Simulation summary

The (130) surface of Y2NiSn6 (space group Cmmm) (no spin) was studied in r2SCAN meta-GGA, where its work function equals 4.35 eV.